First-principles data

transition-state theory on r2SCAN+rVV10 predicts that the reaction O-H* + CoCp2 → O-Co(C5H5)* + CpH (CoCp2 = bis(cyclopentadienyl)cobalt) at a full inhibitor layer of (dimethylamino)trimethylsilane (bound by SiMe3(NMe2) + H* → SiC3H9* + C2H7N; 2.8 per nm²), less one molecule per cell, on amorphous SiO2 surface bearing 4.1 OH groups per nm² (1.45 nm² cell, gas at 10 Pa) (remark: not checked against measurements; one patch of a glass that a learned potential made; the slab has a lower form; with estimated vibrations) has an Arrhenius activation energy for reaction from the adsorbed state (250 °C) of 1.42 eV, a log₁₀ of the Arrhenius prefactor for the surface reaction starting from the adsorbed state, in s⁻¹, at 250 °C of 10.8, a log10(k/s⁻¹) from the adsorbed state at 250 °C of -2.9, a log10 of the back-reaction rate constant in s⁻¹ at 250 °C of 7.1, an Arrhenius desorption energy E_des of the gaseous product, T = 250 °C of 0.91 eV and a log10 of the frequency factor for desorption of the gaseous product in s⁻¹ at 250 °C of 18.7.
transition-state theory on optB88-vdW//r2SCAN+rVV10 gives the reaction O-H* + MoF6 → O-MoF5* + HF at a full inhibitor layer of acetic acid (bound by AcOH + OH* → C2H3O2* + H2O; 5.4 per nm²), less one molecule per cell, on amorphous Al2O3 surface bearing 7.2 OH groups per nm² (1.11 nm² cell, gas at 10 Pa) (remark: not checked against measurements; one patch of a glass that a learned potential made; the reference layer relaxed to a lower form; the slab has a lower form; with estimated vibrations) an Arrhenius activation energy for reaction from the adsorbed state (400 °C) of 1.70 eV, a log10(k/s⁻¹) from the adsorbed state at 400 °C of -2.4, a log10 of the back-reaction rate constant in s⁻¹ at 400 °C of 2.5 and a log10 of the fraction of impinging molecules that react at 400 °C of -14.0.
transition-state theory on optB88-vdW//r2SCAN+rVV10 gives the reaction Hf(NMe2)4 → HfC8H24N4(H)* (in which the surface's O-H bond parts, with what it took from the surface in brackets; Hf(NMe2)4 = tetrakis(dimethylamido)hafnium) at a full inhibitor layer of trimethoxy(propyl)silane (bound by Si(nPr)(OMe)3 + H* → SiC5H13O2* + CH4O; 2.5 per nm²) on amorphous HfO2 with 6.7 OH per nm² (1.19 nm² cell, gas at 10 Pa) (remark: not checked against measurements; an unconfirmed saddle; one patch of a glass that a learned potential made; with estimated vibrations) an Arrhenius activation energy for reaction from the adsorbed state (250 °C) of 1.16 eV, a log10(k/s⁻¹) from the adsorbed state at 250 °C of -1.3, a log10 of the back-reaction rate constant in s⁻¹ at 250 °C of 11.3 and a log10(forward TOF / s⁻¹) at 250 °C, without the back reaction of -8.6.
transition-state theory on rev-vdW-DF2//r2SCAN+rVV10 gives the reaction [C2H3O2]* + AlMe3 → Me* + [C2H3O2]AlMe2* (AlMe3 = trimethylaluminium) at a full inhibitor layer of acetic acid (bound by AcOH → C2H3O2* + ½ H2; 7.6 per nm²) on bare Ru(0001) (1.57 nm² cell, gas at 10 Pa) (remark: not checked against measurements; with estimated vibrations) an Arrhenius activation energy for reaction from the adsorbed state (250 °C) of 1.77 eV, a log10(k/s⁻¹) from the adsorbed state at 250 °C of -3.9 and a log10(forward TOF / s⁻¹) at 250 °C, without the back reaction of -11.8.
transition-state theory on optB88-vdW//r2SCAN+rVV10 gives the reaction [C6H4N3]* + MoO2Cl2 → Cl* + [C6H4N3]MoO2Cl at a full inhibitor layer of benzotriazole (bound by benzotriazole + NH2* → C6H4N3* + NH3; 3.4 per nm²), less one molecule per cell, on non-crystalline Si3N4 with 4.3 surface NH2 and 4.3 surface NH per square nanometer (1.16 nm² cell, gas at 10 Pa) (remark: not checked against measurements; from a constrained structure, not a true saddle; its edge-sharing tetrahedra may be unusually reactive; one patch of a glass that a learned potential made; the slab has a lower form; with estimated vibrations) an Arrhenius activation energy for reaction from the adsorbed state (400 °C) of 1.20 eV, a log10(k/s⁻¹) from the adsorbed state at 400 °C of 4.3, a log10 of the back-reaction rate constant in s⁻¹ at 400 °C of 11.0 and a log10 of the fraction of impinging molecules that react at 400 °C of -4.6.
transition-state theory on HSE06-D3(BJ)//r2SCAN+rVV10 gives the reaction Ru(tmm)(CO)3 → Ru(tmm)(CO)2* + CO (Ru(tmm)(CO)3 = tricarbonyl(trimethylenemethane)ruthenium) at a full inhibitor layer of (dimethylamino)trimethylsilane (bound by SiMe3(NMe2) + H* → SiC3H9* + C2H7N; 3.9 per nm²) on amorphous Ta2O5 surface bearing 4.7 OH groups per nm² (1.27 nm² cell, gas at 10 Pa) (remark: not checked against measurements; from a constrained structure, not a true saddle; one patch of a glass that a learned potential made; the slab has a lower form; with estimated vibrations) an Arrhenius activation energy for reaction from the adsorbed state (250 °C) of 6.15 eV, a log10(k/s⁻¹) from the adsorbed state at 250 °C of -46.4 and a log10 of the fraction of impinging molecules that react at 250 °C of -59.6.
transition-state theory on optB88-vdW//r2SCAN+rVV10 predicts that the reaction Hf(OtBu)4 → C16H35HfO4* + H* (by C-H scission; Hf(OtBu)4 = tetrakis(tert-butoxo)hafnium) at a full inhibitor layer of butanal (bound by butanal → C4H7O* + ½ H2; 4.0 per nm²) on bare W(110) surface (1.48 nm² cell, gas at 10 Pa) (remark: not checked against measurements; with estimated vibrations) has an Arrhenius activation energy for reaction from the adsorbed state (250 °C) of 2.49 eV, a log10(k/s⁻¹) from the adsorbed state at 250 °C of -14.2, a log10 of the back-reaction rate constant in s⁻¹ at 250 °C of 7.1 and a log10 of the fraction of impinging molecules that react at 250 °C of -26.1.
transition-state theory on rev-vdW-DF2//r2SCAN+rVV10 gives the reaction O-H* + Ru(chd)(CO)3 → O-Ru(CO)3(chd·H)* (Ru(chd)(CO)3 = tricarbonyl(1,3-cyclohexadiene)ruthenium) on amorphous TiO2 with 4.1 OH per nm² (1.46 nm² cell, gas at 10 Pa) (remark: this method missed its lab check on sticking probabilities; one patch of a glass that a learned potential made) an Arrhenius activation energy for reaction from the adsorbed state (250 °C) of 0.82 eV, a log10(k/s⁻¹) from the adsorbed state at 250 °C of 4.0, a log10 of the back-reaction rate constant in s⁻¹ at 250 °C of 5.7 and a log10(forward TOF / s⁻¹) at 250 °C, without the back reaction of -3.2.
transition-state theory on r2SCAN+rVV10 gives the reaction [C6H13S]* + HfCl4 → Cl* + [C6H13S]HfCl3 at a full inhibitor layer of hexanethiol (bound by HexSH → C6H13S* + ½ H2; 6.1 per nm²), less one molecule per cell, on bare Cu(111) (1.48 nm² cell, gas at 10 Pa) (remark: not checked against measurements; from a constrained structure, not a true saddle; the products lie above the transition state; the top may be a constrained point on the way into the layer; with estimated vibrations) an Arrhenius activation energy for reaction from the adsorbed state (250 °C) of 1.03 eV, a log₁₀ of the Arrhenius prefactor for the surface reaction starting from the adsorbed state, in s⁻¹, at 250 °C of 12.1, a log10(k/s⁻¹) from the adsorbed state at 250 °C of 2.1 and a log10 of the fraction of impinging molecules that react at 250 °C of -10.8.
transition-state theory on rev-vdW-DF2//r2SCAN+rVV10 predicts that the reaction BuPO3H2 → O2P(OH)Bu* + H* (by O-H scission; BuPO3H2 = butylphosphonic acid) on bare Co(0001) surface (1.47 nm² cell, gas at 10 Pa) (remark: this method missed its lab check on sticking probabilities) has an Arrhenius activation energy for reaction from the adsorbed state (250 °C) of 0.19 eV, a log10(k/s⁻¹) from the adsorbed state at 250 °C of 11.4, a log10 of the back-reaction rate constant in s⁻¹ at 250 °C of 4.1 and a log10 of the fraction of impinging molecules that react at 250 °C of 0.0.
transition-state theory on optB88-vdW//r2SCAN+rVV10 gives the reaction Ru(dmbd)(CO)3 → Ru(dmbd)(CO)2* + CO* (Ru(dmbd)(CO)3 = tricarbonyl(2,3-dimethylbutadiene)ruthenium) at a full inhibitor layer of aniline (bound by aniline → C6H6N* + ½ H2; 4.5 per nm²), less one molecule per cell, on clean TiN(100) (1.78 nm² cell, gas at 10 Pa) (remark: not checked against measurements; with estimated vibrations) an Arrhenius activation energy for reaction from the adsorbed state (250 °C) of 1.19 eV, a log10(k/s⁻¹) from the adsorbed state at 250 °C of 1.6 and a log10(forward TOF / s⁻¹) at 250 °C, without the back reaction of -7.6.
transition-state theory on rev-vdW-DF2//r2SCAN+rVV10 predicts that the reaction [C6H5N]H* + Hf(NMe2)4 → [C6H5N]Hf(NMe2)3* + HNMe2 (Hf(NMe2)4 = tetrakis(dimethylamido)hafnium) at a full inhibitor layer of aniline (bound by aniline → C6H6N* + ½ H2; 2.6 per nm²) on bare Mo(110) surface (1.54 nm² cell, gas at 10 Pa) (remark: not checked against measurements; with estimated vibrations) has an Arrhenius activation energy for reaction from the adsorbed state (250 °C) of 1.37 eV, a log10(k/s⁻¹) from the adsorbed state at 250 °C of -4.0, a log10 of the back-reaction rate constant in s⁻¹ at 250 °C of 1.9 and a log10 of the fraction of impinging molecules that react at 250 °C of -16.9.
transition-state theory on optB88-vdW//r2SCAN+rVV10 predicts that the reaction Cl* + SiHCl3 → H* + SiCl4 on Si0.5Ge0.5(100)-(2×1):Cl (1 Cl per dimer atom) (1.22 nm² cell, gas at 10 Pa) (remark: r2SCAN+rVV10 missed its lab check on sticking probabilities; one random arrangement of the alloy) has an Arrhenius activation energy for reaction from the adsorbed state (250 °C) of 1.63 eV, a log10(k/s⁻¹) from the adsorbed state at 250 °C of -4.1, a log10 of the back-reaction rate constant in s⁻¹ at 250 °C of -5.5 and a log10 of the fraction of impinging molecules that react at 250 °C of -17.6.
transition-state theory on optB88-vdW//r2SCAN+rVV10 gives the reaction RuCp2 → C10H9Ru* + H* (by C-H scission, and then H2O leaves to the gas, taking the surface's OH with it; RuCp2 = bis(cyclopentadienyl)ruthenium) on OH-terminated wz-CoO(0001), 5.7 bridge-bonded OH per nm², a model for cobalt's native oxide (1.40 nm² cell, gas at 10 Pa) (remark: r2SCAN+rVV10 missed its lab check on sticking probabilities; a higher saddle may lie on the way; an unconfirmed saddle; from a constrained structure, not a true saddle; this method nearly closes the oxide's gap) an Arrhenius activation energy for reaction from the adsorbed state (250 °C) of 0.62 eV, a log10(k/s⁻¹) from the adsorbed state at 250 °C of 6.7, a log10 of the back-reaction rate constant in s⁻¹ at 250 °C of 8.9 and a log10 of the fraction of impinging molecules that react at 250 °C of -3.4.